CoLiNa4F8 in Cmmm / r2SCAN+U shifted to the HSE06 gap / onset of direct absorption at 1 per μm: 4.53 eV / computed onset above band gap: 0.42 eV / onset of direct absorption at 10 per μm: 4.60 eV / direct absorption at 589 nm: 0.00 per μm / efficiency of an ideal solar cell 0.5 μm thick by direct absorption: 0.0 %
germanium diselenide (GeSe2) in Ibam / HSE06 / computed band gap: 1.79 eV; vs experiment: GeSe2 (amorphous): optical gap = 2.1 eV (298 K)
Zn5CuHf6 in Immm / r2SCAN / interband ε2 (3 eV): 14 / interband ε2 (5 eV): 8.8
ZrNi8Zn3 in P3m1 / r2SCAN / site moments (Zr): -0.06 μB
Hg2TlBr in Cmcm / HSE06 / computed band gap: 0.00 eV
Sr2TeSe in P4/mmm / r2SCAN+rVV10 / electron mass (in the ab plane): 0.31 m_e / electron mass (along c): 0.61 m_e
PtFe5Ti6 in Cmmm / r2SCAN / mean Bader basin volume (Ti): 10.0 Å³ / mean Bader basin volume (Fe): 16.6 Å³ / mean Bader basin volume (Pt): 23.2 Å³
Au4Ag3Pd2 in C2/m / r2SCAN / mean Bader charge (Pd): -0.04 e / mean Bader charge (Ag): 0.23 e / mean Bader charge (Au): -0.16 e
RbNaY2F8 in Pmmm / r2SCAN / energy above hull: 66 meV/atom / cohesive energy: 5.37 eV/atom / density: 4.07 g/cm³
Sn4Pd4Ca3 in Immm / r2SCAN / permittivity at 633 nm (ε1): -6.3 / permittivity at 633 nm (ε2): 7.9
InZnCo2 in Pmmm / r2SCAN / states at the Fermi level per eV per atom of its element (Co 3d): 0.45 / states at the Fermi level per eV per atom of its element (Zn 3d): 0.011 / states at the Fermi level per eV per atom of its element (In 5s): 0.036 / states at the Fermi level per eV per atom of its element (In 5p): 0.23
MgCr3S6O24 in R3 / r2SCAN+U / field gradient Vzz (Mg): -0.32 ×10²¹ V/m² / field gradient's asymmetry (Mg): 0.00 / quadrupole coupling size (Mg): 1.53 MHz / highest NQR line (Mg): 0.458 MHz